Simulation summary

Calculations on C2 N4 Nb3 Ta3 (space group Pm, #6) (ε_biax = -0.5% in the (010) plane) with GGA-PBE yield a V/N of 11.7 Å3/atom. Calculations on N3 Ti2 Zr1 (space group Cmcm, #63) with PET-OMat-S (machine-learned potential) yield a V/N of 10.6 Å3/atom.